{"compound": "Ta₃Ca₂Li₂O₁₀", "space_group": "I4/mmm", "system": "DFT-r2SCAN optimised crystal structure", "method": "HSE06 + Boltzmann transport with a constant mean free path", "remark": "not checked against measurements", "transverse orbital magnetoresistance ratio averaged over three axes for field times mean free path of 100 T nm [%]": 0.80, "transverse orbital magnetoresistance ratio averaged over three axes for field times mean free path of 1000 T nm [%]": 43, "orbital contribution to the longitudinal magnetoresistance at Bλ = 100 T nm, averaged over x, y and z [%]": 0.025, "orbital contribution to the longitudinal magnetoresistance at Bλ = 1000 T nm, averaged over x, y and z [%]": 0.38}
{"compound": "bare W(110) slab", "system": "bis(cyclopentadienyl)dimethylhafnium adsorbed, A = 1.13 nm² per cell", "method": "r²SCAN+rVV10", "remark": "the adsorbed molecule has a nearly broken bond", "molecular adsorption energy, E(surface + molecule) − E(surface) − E(molecule) [eV]": -4.41}